## L12 MgAg3, r2SCAN structure
r2SCAN + Boltzmann transport with a constant mean free path results
remark: this method missed its lab check; the bands' parts of the mean Hall coefficient nearly cancel, so unequal scattering could change even its sign
ordinary Hall effect (OHE) coefficient at 295 K (weak field, negative for electrons): -0.319 ×10⁻¹⁰ m³/C